[rev-vdW-DF2] clean Si(001)-2×1, band of the bend of SiH bonded to Ge and two Si (2 modes per cell) at the reacting site after the step SiH3CH3(g) → SiH2CH3* + H* (at the two atoms of one dimer (bare Si and bare Ge)), 2.4 nm² cell (remark: the product may have lower forms): intensity-weighted mean harmonic frequency = 591 1/cm
[HSE06-D3(BJ)] NH2/NH-terminated β-Si3N4(0001) (6.0 NH2 nm⁻², 6.0 NH nm⁻²), band of the bend of NH bonded to two Si (the 3rd highest in wavenumber of 3 such; one mode per cell) at the reacting site after the step N-H* + SiMe3Cl → N-SiMe2Cl* + CH4, slab model with a cell area of 1.5 nm² (remark: such values missed their lab check in r2SCAN+rVV10; the product may have lower forms): band position (harmonic approximation) = 919 1/cm
[HSE06 at r²SCAN's lattice] alpha-quartz SiO2 (#154), F(O)–v(Si) center, charge 0, C1 symmetry, local vibrational mode: the highest of 2, mainly a stretch of O-O, in a phonon gap (remark: its lab check passed, but had no case like this): harmonic wavenumber ν̃ = 1067 1/cm
[rev-vdW-DF2] OH-covered monoclinic HfO2(-111) (2.3 terminal OH nm⁻², 2.3 bridging OH nm⁻²), band of the symmetric C-H stretch of CH3 bonded to Si (the higher in wavenumber of 2 such; one mode per cell) at the reacting site after the step O-H* + SiMe2(NMe2)2 → O-SiMe2(NMe2)* + HNMe2, slab model with a cell area of 1.3 nm² (remark: such values missed their lab check in r2SCAN+rVV10; the product may have lower forms): band position (harmonic approximation) = 2935 1/cm
[RPBE at r²SCAN's lattice] alpha-Al2O3 (#167), Ge(Al)–H(i) center, charge -2, C3 symmetry, local vibrational mode: the 2nd highest of 2, a bend or wag of H across its bonds to Ge and Al, 2-fold degenerate: harmonic wavenumber ν̃ = 1179 1/cm
[r²SCAN+rVV10] clean Ge(100)-p(2×2) with buckled dimers, band of the Hf-Cl stretch of Cl bonded to Hf (2 modes per cell) at the reacting site after the step HfCl4 → HfCl3* + Cl*, slab model with a cell area of 1.3 nm² (remark: the product may have lower forms): intensity-weighted mean harmonic frequency = 384 1/cm
[r2SCAN] 4H-SiC, v(Si)–H(i) center, 4H polytype, charge -2, C1 but nearly Cs symmetry, local vibrational mode: the 2nd highest of 3, a bend or wag of H across its bond to C: harmonic wavenumber ν̃ = 1045 1/cm, harmonic frequency with ¹³C replacing one ¹²C atom 1.10 Å from the defect's H = 1039 1/cm
[PBEsol] AlN(10-10), with one NH2 on each top Al and one H on each top N, band of the Al-N stretch of NH2 bonded to Al (mixed with the motion of the slab's own bonds; one mode per cell), 0.9 nm² cell: band position (harmonic approximation) = 747 1/cm